According to r2SCAN, triclinic K2Mo4O13 has a mean Bader basin volume (K) of 20.5 Å³, a mean Bader basin volume (Mo) of 9.4 Å³ and a mean Bader basin volume (O) of 15.8 Å³.
At the r²SCAN+U level, monoclinic KMo5O13 (P21) shows a mean Bader basin volume (K) of 20.4 Å³, a mean Bader basin volume (Mo) of 9.6 Å³ and a mean Bader basin volume (O) of 13.7 Å³.
According to r2SCAN, orthorhombic NiIrPt2 (Cmmm) has a mean Bader basin volume (Ni) of 10.1 Å³, a mean Bader basin volume (Ir) of 14.9 Å³ and a mean Bader basin volume (Pt) of 15.7 Å³.
According to r2SCAN, YbPdZn (Pnma) has a mean Bader basin volume (Yb) of 16.5 Å³, a mean Bader basin volume (Pd) of 24.4 Å³ and a mean Bader basin volume (Zn) of 16.9 Å³.
At the r2SCAN level, cubic Y4PdAl (F-43m) shows a mean Bader basin volume (Y) of 21.5 Å³, a mean Bader basin volume (Pd) of 35.3 Å³ and a mean Bader basin volume (Al) of 34.3 Å³.
According to r2SCAN, orthorhombic BaSn5 (Immm) has a mean Bader basin volume (Ba) of 28.6 Å³ and a mean Bader basin volume (Sn) of 31.5 Å³.
According to r2SCAN, orthorhombic Ti5VC3 (Cmmm) has a mean Bader basin volume (Ti) of 11.5 Å³, a mean Bader basin volume (V) of 13.5 Å³ and a mean Bader basin volume (C) of 14.5 Å³.
At the r2SCAN level, tetragonal ordered LaIn0.75Ga0.25 (P4/mmm) shows a mean Bader basin volume (La) of 26.0 Å³, a mean Bader basin volume (In) of 35.0 Å³ and a mean Bader basin volume (Ga) of 30.3 Å³.
At the r2SCAN level, rhombohedral TlZnGaO4 (R3m) shows a mean Bader basin volume (Tl) of 15.1 Å³, a mean Bader basin volume (Zn) of 10.4 Å³, a mean Bader basin volume (Ga) of 8.2 Å³ and a mean Bader basin volume (O) of 13.0 Å³.
At the r2SCAN level, tetragonal CaZn4 (I4/mmm) shows a mean Bader basin volume (Ca) of 13.4 Å³ and a mean Bader basin volume (Zn) of 18.8 Å³.
At the r²SCAN+rVV10 level, K3Pb2PaTe6 (C2/m) shows a mean Bader basin volume (K) of 22.7 Å³, a mean Bader basin volume (Pb) of 27.9 Å³, a mean Bader basin volume (Pa) of 22.5 Å³ and a mean Bader basin volume (Te) of 49.3 Å³.
According to r2SCAN, MnZn2Al (P4/mmm) has a mean Bader basin volume (Mn) of 13.9 Å³, a mean Bader basin volume (Zn) of 15.1 Å³ and a mean Bader basin volume (Al) of 11.2 Å³.
According to r2SCAN, orthorhombic MgAg14Ga (Amm2) has a mean Bader basin volume (Mg) of 6.1 Å³, a mean Bader basin volume (Ag) of 18.0 Å³ and a mean Bader basin volume (Ga) of 17.8 Å³.
According to r2SCAN, NdCrOSe2 (C2/m) has a mean Bader basin volume (Nd) of 17.5 Å³, a mean Bader basin volume (Cr) of 10.2 Å³, a mean Bader basin volume (O) of 12.5 Å³ and a mean Bader basin volume (Se) of 26.3 Å³.
At the r2SCAN level, ZrTiIr2Bi2 (Pm) shows a mean Bader basin volume (Zr) of 14.9 Å³, a mean Bader basin volume (Ti) of 11.6 Å³, a mean Bader basin volume (Ir) of 25.8 Å³ and a mean Bader basin volume (Bi) of 25.2 Å³.
According to r²SCAN+U, monoclinic Cs2PuCl4F2 (C2/m) has a mean Bader basin volume (Cs) of 38.3 Å³, a mean Bader basin volume (Pu) of 17.5 Å³, a mean Bader basin volume (Cl) of 34.3 Å³ and a mean Bader basin volume (F) of 19.2 Å³.